Calculated properties

| Compound | Case | Method | Remark | Result |
|---|---|---|---|---|
| amorphous InGaZnO4 | O atom (neighbours Ga at 1.93 Å (which has 5 O), Ga at 2.09 Å (5 O), In at 2.14 Å (5 O); H at 1.77 Å; 1.78 Å from the defect) at an O vacancy holding one H (charge 0; as H on metal; the missing O was bonded to 1 In, 1 Ga and 1 Zn; nearest metals Ga at 1.6 Å, In at 1.8 Å, Ga at 2.6 Å, Ga at 3.5 Å and Ga at 3.6 Å) | DFT (r2SCAN) | a learned potential made the glass; the structure isn't a minimum in HSE06; this form is never the stable one in HSE06 | net s spin on the atom (in its PAW sphere) 0.004 electrons; net p spin on the atom (in its PAW sphere) 0.057 electrons |
| amorphous oxide with a metal composition of In:Ga:Zn = 2:1:2 | In atom (neighbours O at 2.11, 2.11, 2.19, 2.21, 2.23 and 2.59 Å; nearest metal Zn at 2.94 Å; 4.19 Å from the defect) at an O vacancy (charge +1; the missing O was bonded to 2 In and 1 Ga; nearest metals In at 1.7 Å, In at 2.1 Å, Ga at 2.1 Å, Ga at 3.2 Å and Zn at 3.4 Å) | DFT (r2SCAN) | a learned potential made the glass; it may ionize in a larger cell; this form is never the stable one in HSE06 | net s spin on the atom (in its PAW sphere) 0.002 electrons; net p spin on the atom (in its PAW sphere) 0.000 electrons; net d spin on the atom (in its PAW sphere) 0.000 electrons |
| amorphous oxide with a metal composition of In:Ga:Zn = 1:3:2 | Ga atom (neighbours O at 1.84, 1.84 and 1.87 Å; nearest metal Zn at 2.79 Å; 1.93 Å from the defect) with the most spin in its sphere at an O vacancy holding one H (charge 0; as H on metal; the missing O was bonded to 2 Ga and 1 Zn; nearest metals Zn at 1.4 Å, Ga at 1.9 Å, Ga at 2.3 Å, Zn at 3.1 Å and Zn at 3.7 Å) | DFT (r2SCAN) | a learned potential made the glass; this form is never the stable one in HSE06 | net s spin on the atom (in its PAW sphere) 0.072 electrons; net p spin on the atom (in its PAW sphere) 0.107 electrons; net d spin on the atom (in its PAW sphere) 0.008 electrons |
| amorphous oxide with a metal composition of In:Ga:Zn = 1:1:2 | Ga atom (neighbours O at 1.81, 1.85 and 1.85 Å; nearest metal Ga at 3.06 Å; 1.88 Å from the defect) with the most spin in its sphere at an O vacancy (charge +1; the missing O was bonded to 2 Ga and 1 Zn; nearest metals Ga at 1.9 Å, Zn at 2.6 Å, Ga at 2.9 Å, Zn at 3.1 Å and Zn at 3.2 Å) | LAK on r2SCAN geometries | a learned potential made the glass; this form is never the stable one in HSE06 | net s spin on the atom (in its PAW sphere) 0.106 electrons; net p spin on the atom (in its PAW sphere) 0.107 electrons; net d spin on the atom (in its PAW sphere) 0.003 electrons |
| amorphous oxide with a metal composition of In:Ga:Zn = 4:1:1 | Zn atom (neighbours O at 1.87, 1.91 and 1.93 Å; nearest metal In at 3.05 Å; 1.96 Å from the defect) at an O vacancy holding one H (charge 0; as H on metal; the missing O was bonded to 1 In and 2 Ga; nearest metals In at 1.9 Å, Zn at 2.0 Å, In at 2.4 Å, In at 2.5 Å and Ga at 3.4 Å) | DFT (r2SCAN) | a learned potential made the glass; the structure isn't a minimum in HSE06; this form is never the stable one in HSE06 | net s spin on the atom (in its PAW sphere) 0.002 electrons; net p spin on the atom (in its PAW sphere) 0.016 electrons; net d spin on the atom (in its PAW sphere) 0.019 electrons |
| amorphous oxide with a metal composition of In:Ga:Zn = 2:1:1 | In atom (neighbours O at 2.04, 2.11, 2.13 and 2.13 Å; H at 1.86 Å; nearest metal In at 3.27 Å; 1.86 Å from the defect) at interstitial H (charge 0; as H on metal; nearest metals In at 1.9 Å, Ga at 2.5 Å, In at 3.0 Å, Zn at 3.2 Å and In at 3.3 Å) | DFT (r2SCAN) | a learned potential made the glass; the structure isn't a minimum in HSE06; this form is never the stable one in HSE06 | net s spin on the atom (in its PAW sphere) -0.019 electrons; net p spin on the atom (in its PAW sphere) 0.000 electrons; net d spin on the atom (in its PAW sphere) 0.037 electrons |
| amorphous In-Ga-Zn oxide (In:Ga:Zn = 1:2:1) | O atom (neighbours Ga at 1.89 Å (which has 5 O), Ga at 1.98 Å (5 O), In at 2.16 Å (5 O); 2.41 Å from the defect) at interstitial H (charge 0; as H on metal; nearest metals Ga at 1.7 Å, Ga at 2.7 Å, In at 2.9 Å, Ga at 3.0 Å and Ga at 3.1 Å) | DFT (r2SCAN) | a learned potential made the glass; this form is never the stable one in HSE06 | net s spin on the atom (in its PAW sphere) 0.003 electrons; net p spin on the atom (in its PAW sphere) 0.070 electrons |
| amorphous indium gallium oxide with an atomic In:Ga ratio of 1:1 | Ga atom (neighbours O at 1.83, 1.84 and 1.92 Å; nearest metal Ga at 3.22 Å; 1.9 Å from the defect) with the most spin in its sphere at an O vacancy (charge +1; the missing O was bonded to 3 Ga; nearest metals Ga at 1.9 Å, Ga at 2.2 Å, Ga at 2.2 Å, Ga at 3.3 Å and In at 3.3 Å) | LAK on r2SCAN geometries | a learned potential made the glass; it may ionize in a larger cell; this form is never the stable one in HSE06 | net s spin on the atom (in its PAW sphere) 0.098 electrons; net p spin on the atom (in its PAW sphere) 0.083 electrons; net d spin on the atom (in its PAW sphere) 0.007 electrons |
| amorphous indium gallium oxide with an atomic In:Ga ratio of 1:5 | Ga atom (neighbours O at 1.85, 1.90, 1.99, 2.04 and 2.29 Å; H at 1.84 Å; nearest metal Ga at 2.77 Å; 1.84 Å from the defect) with the most spin in its sphere at an O vacancy holding two H (charge +1; as H2; the missing O was bonded to 3 Ga; nearest metals Ga at 2.2 Å, Ga at 2.2 Å, Ga at 2.5 Å, In at 3.5 Å and Ga at 3.7 Å) | LAK on r2SCAN geometries | a learned potential made the glass; it may ionize in a larger cell; this form is never the stable one in HSE06 | net s spin on the atom (in its PAW sphere) 0.065 electrons; net p spin on the atom (in its PAW sphere) 0.058 electrons; net d spin on the atom (in its PAW sphere) 0.016 electrons |
| amorphous oxide with a metal composition of In:Ga:Zn = 2:3:1 | Ga atom (neighbours O at 1.82, 1.83, 1.88 and 1.91 Å; H at 2.19 Å; nearest metal Ga at 3.06 Å; 2.19 Å from the defect) at interstitial H (charge 0; as H on metal; nearest metals Zn at 1.8 Å, Ga at 2.2 Å, In at 2.5 Å, Ga at 3.2 Å and Ga at 3.4 Å) | LAK on r2SCAN geometries | a learned potential made the glass; the structure isn't a minimum in HSE06; this form is never the stable one in HSE06 | net s spin on the atom (in its PAW sphere) -0.004 electrons; net p spin on the atom (in its PAW sphere) -0.002 electrons; net d spin on the atom (in its PAW sphere) 0.007 electrons |
| amorphous oxide with a metal composition of In:Ga:Zn = 1:1:4 | Zn atom (neighbours O at 1.99, 2.00, 2.01 and 2.04 Å; H at 1.70 Å; nearest metal Zn at 3.02 Å; 1.7 Å from the defect) at interstitial H (charge 0; as H on metal; nearest metals Zn at 1.7 Å, Zn at 1.7 Å, Zn at 3.3 Å, Ga at 3.4 Å and In at 3.5 Å) | DFT (r2SCAN) | a learned potential made the glass; the structure isn't a minimum in HSE06; this form is never the stable one in HSE06 | net s spin on the atom (in its PAW sphere) -0.011 electrons; net p spin on the atom (in its PAW sphere) -0.004 electrons; net d spin on the atom (in its PAW sphere) 0.087 electrons |
| amorphous In-Ga-Zn oxide (In:Ga:Zn = 3:1:2) | In atom (neighbours O at 2.03, 2.04, 2.08, 2.24 and 2.30 Å; nearest metal Zn at 3.01 Å; 5.35 Å from the defect) at an O vacancy (charge +1; the missing O was bonded to 1 In, 1 Ga and 2 Zn; nearest metals Ga at 1.9 Å, Zn at 2.0 Å, Zn at 2.4 Å, In at 2.6 Å and In at 3.4 Å) | DFT (r2SCAN) | a learned potential made the glass; this form is never the stable one in HSE06 | net s spin on the atom (in its PAW sphere) 0.002 electrons; net p spin on the atom (in its PAW sphere) 0.001 electrons; net d spin on the atom (in its PAW sphere) 0.000 electrons |
| amorphous oxide with a metal composition of In:Ga:Zn = 1:4:1 | O atom (neighbours Ga at 1.82 Å (which has 3 O), Ga at 1.86 Å (5 O), In at 2.11 Å (6 O); 3.04 Å from the defect) at an O vacancy (charge +1; the missing O was bonded to 1 Ga and 2 Zn; nearest metals Ga at 1.8 Å, Zn at 2.0 Å, Zn at 2.3 Å, Ga at 3.2 Å and Ga at 3.5 Å) | DFT (r2SCAN) | a learned potential made the glass; this form is never the stable one in HSE06 | net s spin on the atom (in its PAW sphere) 0.005 electrons; net p spin on the atom (in its PAW sphere) 0.031 electrons |
| amorphous Ga-Zn oxide (Ga:Zn = 1:2) | Zn atom (neighbours O at 1.94, 1.94, 1.99 and 2.14 Å; nearest metal Ga at 2.80 Å; 3.04 Å from the defect) at an O vacancy holding one H (charge 0; as H on metal; the missing O was bonded to 1 Ga and 2 Zn; nearest metals Ga at 1.8 Å, Zn at 1.9 Å, Zn at 2.1 Å, Zn at 3.0 Å and Ga at 3.4 Å) | HSE06 on r2SCAN geometries | a learned potential made the glass; this form is never the stable one in HSE06 | net s spin on the atom (in its PAW sphere) 0.002 electrons; net p spin on the atom (in its PAW sphere) 0.003 electrons; net d spin on the atom (in its PAW sphere) 0.001 electrons |
| amorphous oxide with a metal composition of In:Ga:Zn = 1:3:6 | H atom (neighbours Zn at 1.70 Å (which has 4 O), In at 2.30 Å (4 O); nearest O at 2.31 and 2.46 Å) at interstitial H (charge 0; as H on metal; nearest metals Zn at 1.7 Å, In at 2.3 Å, Zn at 2.5 Å, Ga at 2.6 Å and Ga at 3.2 Å) | LAK on r2SCAN geometries | a learned potential made the glass; the structure isn't a minimum in HSE06; this form is never the stable one in HSE06 | net s spin on the atom (in its PAW sphere) 0.207 electrons |
| amorphous indium gallium oxide with an atomic In:Ga ratio of 2:1 | O atom (neighbours Ga at 1.86 Å (which has 4 O), In at 2.22 Å (5 O), In at 2.24 Å (6 O); 2.43 Å from the defect) at an O vacancy (charge +1; the missing O was bonded to 2 In and 2 Ga; nearest metals In at 1.8 Å, Ga at 2.0 Å, In at 2.3 Å, Ga at 2.8 Å and Ga at 3.4 Å) | HSE06 on r2SCAN geometries | a learned potential made the glass; it may ionize in a larger cell; this form is never the stable one in HSE06 | net s spin on the atom (in its PAW sphere) 0.010 electrons; net p spin on the atom (in its PAW sphere) 0.048 electrons |
| amorphous Ga-Zn oxide (Ga:Zn = 1:5) | H atom (neighbours Zn at 1.82 Å (which has 2 O), Zn at 1.83 Å (3 O), Zn at 1.86 Å (3 O); nearest O at 2.83 and 2.91 Å) at an O vacancy holding one H (charge 0; as H on metal; the missing O was bonded to 4 Zn; nearest metals Zn at 1.8 Å, Zn at 1.8 Å, Zn at 2.2 Å, Zn at 2.7 Å and Zn at 3.3 Å) | LAK on r2SCAN geometries | a learned potential made the glass; it may ionize in a larger cell; this form is never the stable one in HSE06 | net s spin on the atom (in its PAW sphere) 0.002 electrons |
| amorphous indium zinc oxide with an atomic In:Zn ratio of 1:3 | O atom (neighbours Zn at 2.03 Å (which has 4 O), In at 2.11 Å (5 O), Zn at 2.12 Å (4 O), Zn at 2.18 Å (5 O); 2.48 Å from the defect) at interstitial H (charge 0; as H on metal; nearest metals Zn at 1.9 Å, Zn at 2.2 Å, Zn at 2.7 Å, Zn at 2.7 Å and Zn at 2.9 Å) | LAK on r2SCAN geometries | a learned potential made the glass; this form is never the stable one in HSE06 | net s spin on the atom (in its PAW sphere) 0.003 electrons; net p spin on the atom (in its PAW sphere) 0.064 electrons |
| amorphous gallium zinc oxide with an atomic Ga:Zn ratio of 5:1 | Zn atom (neighbours O at 1.90, 1.96, 1.98 and 2.06 Å; nearest metal Zn at 3.00 Å; 2.45 Å from the defect) at an O vacancy holding two H (charge +1; as unbonded H and H on metal; the missing O was bonded to 3 Ga; nearest metals Ga at 1.7 Å, Ga at 2.1 Å, Ga at 2.5 Å, Ga at 3.0 Å and Ga at 3.4 Å) | LAK on r2SCAN geometries | a learned potential made the glass; this form is never the stable one in HSE06 | net s spin on the atom (in its PAW sphere) -0.004 electrons; net p spin on the atom (in its PAW sphere) -0.003 electrons; net d spin on the atom (in its PAW sphere) 0.005 electrons |
| amorphous gallium zinc oxide with an atomic Ga:Zn ratio of 1:1 | Zn atom (neighbours O at 1.91, 1.96 and 1.97 Å; nearest metal Zn at 2.85 Å; 2.38 Å from the defect) at an O vacancy holding one H (charge 0; as H on metal; the missing O was bonded to 1 Ga and 3 Zn; nearest metals Ga at 1.9 Å, Zn at 2.4 Å, Zn at 2.6 Å, Ga at 2.8 Å and Zn at 2.9 Å) | DFT (r2SCAN) | a learned potential made the glass; this form is never the stable one in HSE06 | net s spin on the atom (in its PAW sphere) 0.031 electrons; net p spin on the atom (in its PAW sphere) 0.038 electrons; net d spin on the atom (in its PAW sphere) 0.010 electrons |
| amorphous indium zinc oxide with an atomic In:Zn ratio of 1:2 | In atom (neighbours O at 2.13, 2.14 and 2.15 Å; nearest metal Zn at 2.84 Å; 4.09 Å from the defect) with the most spin in its sphere at an O vacancy holding one H (charge 0; as H on metal; the missing O was bonded to 4 Zn; nearest metals Zn at 1.7 Å, Zn at 1.8 Å, Zn at 2.3 Å, Zn at 3.2 Å and Zn at 3.4 Å) | LAK on r2SCAN geometries | a learned potential made the glass; this form is never the stable one in HSE06 | net s spin on the atom (in its PAW sphere) 0.181 electrons; net p spin on the atom (in its PAW sphere) 0.097 electrons; net d spin on the atom (in its PAW sphere) -0.010 electrons |
| a-In2O3 | In atom (neighbours O at 2.09, 2.10, 2.16 and 2.18 Å; nearest metal In at 3.31 Å; 1.98 Å from the defect) with the most spin in its sphere at an O vacancy (charge +1; the missing O was bonded to 4 In; nearest metals In at 2.0 Å, In at 2.2 Å, In at 2.3 Å, In at 2.7 Å and In at 3.4 Å) | LAK on r2SCAN geometries | a learned potential made the glass; it may ionize in a larger cell; this form is never the stable one in HSE06 | net s spin on the atom (in its PAW sphere) 0.061 electrons; net p spin on the atom (in its PAW sphere) 0.051 electrons; net d spin on the atom (in its PAW sphere) 0.007 electrons |
| amorphous indium zinc oxide with an atomic In:Zn ratio of 5:1 | In atom (neighbours O at 2.09, 2.13, 2.14, 2.20, 2.26 and 2.47 Å; nearest metal In at 3.01 Å; 3.71 Å from the defect) at interstitial H (charge 0; as H on metal; nearest metals In at 2.0 Å, In at 2.1 Å, Zn at 3.1 Å, In at 3.2 Å and In at 3.5 Å) | LAK on r2SCAN geometries | a learned potential made the glass; the structure isn't a minimum in HSE06; this form is never the stable one in HSE06 | net s spin on the atom (in its PAW sphere) -0.003 electrons; net p spin on the atom (in its PAW sphere) -0.002 electrons; net d spin on the atom (in its PAW sphere) 0.002 electrons |
| amorphous In-Zn oxide (In:Zn = 2:1) | In atom (neighbours O at 2.08, 2.08, 2.09 and 2.16 Å; nearest metal In at 3.17 Å; 2.12 Å from the defect) at an O vacancy (charge +1; the missing O was bonded to 3 In; nearest metals In at 1.9 Å, In at 2.1 Å, In at 2.2 Å, Zn at 3.5 Å and Zn at 3.6 Å) | LAK on r2SCAN geometries | a learned potential made the glass; the structure isn't a minimum in HSE06; it may ionize in a larger cell; this form is never the stable one in HSE06 | net s spin on the atom (in its PAW sphere) 0.016 electrons; net p spin on the atom (in its PAW sphere) 0.011 electrons; net d spin on the atom (in its PAW sphere) 0.006 electrons |
| amorphous In-Zn oxide (In:Zn = 1:5) | O atom (neighbours Zn at 1.96 Å (which has 4 O), Zn at 2.04 Å (4 O), Zn at 2.06 Å (4 O), In at 2.11 Å (4 O); 3.11 Å from the defect) at an O vacancy (charge +1; the missing O was bonded to 2 In and 2 Zn; nearest metals Zn at 2.0 Å, In at 2.3 Å, Zn at 2.5 Å, In at 2.9 Å and Zn at 3.3 Å) | HSE06 on r2SCAN geometries | a learned potential made the glass; it may ionize in a larger cell; this form is never the stable one in HSE06 | net s spin on the atom (in its PAW sphere) 0.008 electrons; net p spin on the atom (in its PAW sphere) 0.050 electrons |
| amorphous oxide with a metal composition of In:Ga:Zn = 5:1:6 | O atom (neighbours Zn at 2.00 Å (which has 3 O), In at 2.11 Å (5 O), Zn at 2.17 Å (5 O), In at 2.31 Å (6 O); 2.94 Å from the defect) at an O vacancy (charge +1; the missing O was bonded to 4 Zn; nearest metals Zn at 1.8 Å, Zn at 1.8 Å, Zn at 1.9 Å, Zn at 2.1 Å and Ga at 3.4 Å) | DFT (r2SCAN) | a learned potential made the glass; it may ionize in a larger cell; this form is never the stable one in HSE06 | net s spin on the atom (in its PAW sphere) 0.004 electrons; net p spin on the atom (in its PAW sphere) 0.036 electrons |
| amorphous In-Ga-Zn oxide (In:Ga:Zn = 2:1:3) | Zn atom (neighbours O at 1.85, 1.95 and 2.01 Å; nearest metal Zn at 3.03 Å; 3.72 Å from the defect) at an O vacancy holding one H (charge 0; as H on metal; the missing O was bonded to 3 In and 1 Zn; nearest metals In at 2.0 Å, In at 2.1 Å, Zn at 2.4 Å, Zn at 3.2 Å and Zn at 3.2 Å) | DFT (r2SCAN) | a learned potential made the glass; it may ionize in a larger cell; this form is never the stable one in HSE06 | net s spin on the atom (in its PAW sphere) 0.029 electrons; net p spin on the atom (in its PAW sphere) 0.032 electrons; net d spin on the atom (in its PAW sphere) 0.012 electrons |
| a-Ga2O3 | Ga atom (neighbours O at 1.85, 1.95, 1.97 and 2.01 Å; nearest metal Ga at 2.88 Å; 1.67 Å from the defect) with the most spin in its sphere at an O vacancy (charge +1; the missing O was bonded to 3 Ga; nearest metals Ga at 1.7 Å, Ga at 1.9 Å, Ga at 2.5 Å, Ga at 3.0 Å and Ga at 3.5 Å) | DFT (r2SCAN) | a learned potential made the glass; this form is never the stable one in HSE06 | net s spin on the atom (in its PAW sphere) 0.072 electrons; net p spin on the atom (in its PAW sphere) 0.082 electrons; net d spin on the atom (in its PAW sphere) 0.011 electrons |